Calculated properties

With HSE06@PBE, we obtain for H2Se (space group P42nm, No. 102) a calculated energy band gap of 4.61 eV. With DFT (LDA), we obtain for CoCO3 (space group R-3c) a magnetization M of 0.00 μB/atom. With rev-vdW-DF2, we obtain for ordered Sn0.5Ge0.5O (space group P4/nmm, No. 129) a cell volume per atom of 16.1 A^3/atom. With DFT-PBE, we obtain for Lu2ErFe (space group Pnma, No. 62) a lattice constant a of 6.968 Å, a b of 8.916 Å and a length of lattice vector c of 6.122 Å. Calculations on In3GaTe2Se2 (space group F222, No. 22) with AM05 (remark: doubtful: it includes the strain energy of another functional's geometry) yield a formation enthalpy of -0.27 eV/atom. Calculations on CdGeS2 (space group I4/mcm, No. 140) (fixed CdSnS2 cell) with DFT-PBEsol yield a mean NN distance of 2.528 Å and a mean distance d_avg of the 4 nearest atoms from the Ge site of 2.313 Å. Calculations on ordered Al0.5In0.5N (space group P2/m, No. 10) (ordered P2/m structure with 67% unlike-atom pairs) with DFT-PBEsol yield a cell volume per atom of 10.7 A^3/atom. With PET-OMat-S (machine-learned potential), we obtain for Nb6PtPd (space group P4/mmm) a cell volume per atom of 17.5 A^3/atom. With DFT-PBE, we obtain for K3Mo2Cl9 (space group P63/mmc, No. 194) a magnetization M of 0.29 μB/atom. Calculations on HgBi2TiO6 (space group P4mm) (at 6 GPa) with DFT (LDA) yield a cell volume per atom of 13.6 A^3/atom. Calculations on Au2Ga (space group I4/mmm, No. 139) with MACE-MPA-0 (machine-learned potential) (remark: doubtful: it relaxed to a cell whose proportions differ from the given one's by over 8%) yield a formation enthalpy of -0.12 eV/atom. With DFT-PBEsol, we obtain for ZrWN2 (space group P4/mmm) (at 4.5 GPa) a cell volume per atom of 10.6 A^3/atom.